First-principles data

* Sb$_2$TeSe$_2$(0001) on top of GeS(001): r2SCAN+rVV10 work of separation 0.234 J/m^2, shortest interfacial contact distance 3.34 Å, interface dipole (ID) -0.221 eV
* P63/mmc Ti2AlN(0001) on F-43m GaP(111)B: r2SCAN+rVV10 (remark: this method failed a lab check: work of separation) work of separation 4.04 J/m^2
* RbIO$_3$(11-20) on top of SrTiO$_3$(110): r2SCAN+rVV10 work of separation 0.705 J/m^2, shortest interfacial contact distance 2.11 Å, interface dipole (ID) -0.438 eV
* I-42m Cu2CdSiTe4(110) on Pm-3m BaSnO3(110), fit 3: r2SCAN+rVV10 work of separation 0.917 J/m^2, shortest interfacial contact distance 1.88 Å, interface dipole (ID) 0.458 eV
* NiAl(110) on top of AgGaTe$_2$(110): r2SCAN+rVV10 (remark: this method failed a lab check: work of separation) work of separation 1.24 J/m^2
* TlI(001) on top of Sc$_2$Se$_3$(001): r2SCAN+rVV10 work of separation 0.563 J/m^2, shortest interfacial contact distance 2.93 Å, interface dipole (ID) -0.437 eV
* Pm-3m ScPt3(111) on P63/mmc Ru(0001), fit 2: r2SCAN+rVV10 work of separation 4.34 J/m^2, shortest interfacial contact distance 2.55 Å, contact potential difference -0.199 eV
* Pd(111) on top of TiSi(001): r2SCAN+rVV10 work of separation 4.36 J/m^2, shortest interfacial contact distance 2.30 Å, contact potential difference 1.31 eV
* P4/nmm LaSF(001) on P4/nmm PrSF(001), fit 2: r2SCAN+rVV10 work of separation 0.278 J/m^2, shortest interfacial contact distance 3.33 Å, interface dipole (ID) -0.0162 eV
* Fm-3m Ir(111) on Fm-3m Cs2ZrCl6(111): r2SCAN+rVV10 (remark: this method failed a lab check: work of separation) work of separation 0.428 J/m^2
* P4/mmm Ba2Nb5O9(001) on F-43m BeTe(110): r2SCAN+rVV10 (remark: this method failed a lab check: work of separation) work of separation 0.543 J/m^2
* Cu$_2$CdGeTe$_4$(001) on top of ZnTe(100): r2SCAN+rVV10 work of separation 0.932 J/m^2, shortest interfacial contact distance 2.55 Å, interface dipole (ID) -0.548 eV
* Ru$_2$Si(001) on top of Zr$_2$Si(101), coincidence cell 3: r2SCAN+rVV10 work of separation 4.22 J/m^2, shortest interfacial contact distance 2.37 Å, contact potential difference 1.37 eV
* Zr$_3$GeO$_8$(001) on top of tetragonal ZrO$_2$(001): r2SCAN+rVV10 work of separation 3.33 J/m^2, shortest interfacial contact distance 2.13 Å, interface dipole (ID) -0.209 eV
* cubic CdSe(110) on top of CuInS$_2$(110): r2SCAN+rVV10 work of separation 0.504 J/m^2, shortest interfacial contact distance 2.62 Å, interface dipole (ID) -0.143 eV
* WTe$_2$(001) on top of FeAs$_2$(101): r2SCAN+rVV10 (remark: this method failed a lab check: work of separation) work of separation 0.626 J/m^2